According to r2SCAN, NaMnSe2 (I-4m2) (remark: without LO-TO splitting) has a highest zone-center phonon of 268 cm⁻¹.
At the PET-OMat-S (machine-learned potential) level, In2PdNi (P4/mmm) (remark: without LO-TO splitting) shows a highest zone-center phonon of 179 cm⁻¹.
At the PBEsol level, MgScZnSn (F-43m) (remark: without LO-TO splitting) shows a highest zone-center phonon of 208 cm⁻¹.
According to LDA, RbCs4AuP2 (R-3m) (remark: without LO-TO splitting) has a highest zone-center phonon of 306 cm⁻¹.
At the rVV10 level, Hf4N4At3Br (Fmm2) (remark: without LO-TO splitting) shows a highest zone-center phonon of 747 cm⁻¹.
According to PBEsol, Ga5N2P2As (R3m) (remark: without LO-TO splitting) has a highest zone-center phonon of 602 cm⁻¹.
According to PBEsol, RaN2 (C2/c) (remark: without LO-TO splitting) has a highest zone-center phonon of 1586 cm⁻¹.
According to PET-MAD-S 1.6 (machine-learned potential), CsRbCu2BrCl3 (Cm) (remark: without LO-TO splitting) has a highest zone-center phonon of 234 cm⁻¹.